Task: estimate the r2SCAN+rVV10 result for a cluster of 5 W atoms on the bare IrO2(110) surface (energetically preferred 3D or upright adsorption geometry) (remark: the thin slab distorts).
Answer: d_min(W-W) in the cluster 2.36 Å, nearest-neighbour distance to surface O 1.92 Å, sum of the Bader charges of the cluster atoms 4.01 e, Σm_Hirshfeld over the cluster atoms (spin only) 1.1 Bohr magnetons and E_adh (vs. isolated cluster at its as-adsorbed geometry, positive if bound) 19.72 eV